Calculated properties

At the PET-OMAD-S+D3(BJ) (machine-learned potential) level, the point defect Al_Ga (site 1 of 3) in Ga3InCu4O8 (P2/m, No. 10) (substituted fraction x = 1/6) shows a ΔE_sub of -2.72 eV.

At the r2SCAN level, the point defect Nb_Hf in ferroelectric orthorhombic hafnium(IV) oxide (substituted fraction x = 1/8) (remark: doubtful: it includes the strain energy of another functional's geometry) shows a ΔE_sub of 3.54 eV.

At the AM05 level, the point defect Ge_Al (next to 6 Al and 6 V) in Al2V3TiC2 (P3m1, No. 156) (substituted fraction x = 1/8) (remark: doubtful: it includes the strain energy of another functional's geometry) shows a ΔE_sub of -0.11 eV.

According to rev-vdW-DF2, Sn substituting for Ga in A15 Nb3Ga (Pm-3n) (1 in 8) (remark: doubtful: it includes the strain energy of another functional's geometry) has a ΔE_sub of 0.64 eV.

At the PBE level, the point defect Au_Sn (site 2 of 2) in Sn4Pb2Se3Te3 (P2/m, No. 10) (substituted fraction x = 1/8) (remark: doubtful: the cells may differ in a second way, such as a distortion that only some of them made, so their differences needn't come from the stated change) shows a ΔE_sub of 1.16 eV.

At the PET-OMat-S (machine-learned potential) level, the point defect Cd_Al (site 1 of 2) in Al2GaInP4 (R3m, No. 160) (substituted fraction x = 1/8) shows a ΔE_sub of 1.61 eV.

According to PBE, the point defect B_C (site 1 of 6) in SnSi5C6 (P3m1, No. 156) (substituted fraction x = 1/18) has a ΔE_sub of 1.62 eV.

At the PET-OMat-S+D3(BJ) (machine-learned potential) level, the point defect P_Se (site 2 of 3) in Ga4Se3S (P3m1, No. 156) (substituted fraction x = 1/12) shows a ΔE_sub of 1.35 eV.

At the r2SCAN level, Cl substituting for Te (site 3 of 3) in BiTe (P-3m1) (1 in 18) (remark: doubtful: it includes the strain energy of another functional's geometry) shows a ΔE_sub of -0.24 eV.

At the PET-OMat-S (machine-learned potential) level, the point defect B_Sn in SnMgSb2 (R3m, No. 160) (substituted fraction x = 1/7) shows a ΔE_sub of 2.02 eV.

At the PET-OMAD-S (machine-learned potential) level, W substituting for Mo (site 1 of 3) in TiMoN2 (P-6) (1 in 9) shows a ΔE_sub of 0.17 eV.

At the MACE-MPA-0 (machine-learned potential) level, the point defect N_O (site 1 of 5) in Y2GeSiO7 (Cm, No. 8) (substituted fraction x = 1/21) shows a ΔE_sub of 4.76 eV.

At the r2SCAN+rVV10 level, V substituting for Ti in HfTiSi2 (Pmc21) (1 in 8) (remark: doubtful: it includes the strain energy of another functional's geometry) shows a ΔE_sub of 1.09 eV.

At the PBE level, the point defect N_O (next to 4 Be) in CuBe3O4 (Amm2, No. 38) (substituted fraction x = 1/16) shows a ΔE_sub of 5.44 eV.

According to LDA, the point defect N_S (site 1 of 4) in ZnMg4HgS4Se2 (Cm, No. 8) (substituted fraction x = 1/8) (remark: doubtful: it includes the strain energy of another functional's geometry) has a ΔE_sub of 2.74 eV.

According to PBEsol, the point defect Sb_Zn in ZnCdSeTe (R3m, No. 160) (substituted fraction x = 1/7) (remark: doubtful) has a ΔE_sub of 2.56 eV.

At the PBEsol level, the point defect C_N (site 2 of 8) in Ge5SiN8 (Pm, No. 6) (substituted fraction x = 1/16) shows a ΔE_sub of 2.80 eV.

According to RPBE, the point defect P_Ge (site 9 of 15) in SnGe15 (Cm, No. 8) (substituted fraction x = 1/30) (remark: doubtful: it includes the strain energy of another functional's geometry) has a ΔE_sub of 0.49 eV.

According to PBEsol, the point defect O_H in ε-zirconium(II) hydride (substituted fraction x = 1/32) has a ΔE_sub of -3.58 eV.

According to MACE-MPA-0 (machine-learned potential), the point defect C_N in willemite-II trisilicon tetranitride (substituted fraction x = 1/16) has a ΔE_sub of 2.45 eV.

At the PW91 level, the point defect C_N (next to 3 Hf and 3 Zr) in TiZrHfN3 (P3m1, No. 156) (substituted fraction x = 1/12) (remark: doubtful: it includes the strain energy of another functional's geometry) shows a ΔE_sub of 1.81 eV.

According to PBEsol, Se substituting for S (site 4 of 5) in a sheet of Nb2W2MoS10 (1 in 20) has a ΔE_sub of 0.42 eV.

According to LDA, the point defect Nb_Ta in TaSiAs (P4/nmm, No. 129) (substituted fraction x = 1/8) (remark: doubtful: it includes the strain energy of another functional's geometry) has a ΔE_sub of -0.29 eV.

At the PW91 level, the point defect Si_C (site 2 of 3) in Zr8C3N5 (Cm, No. 8) (substituted fraction x = 1/9) (remark: doubtful: it includes the strain energy of another functional's geometry) shows a ΔE_sub of 3.37 eV.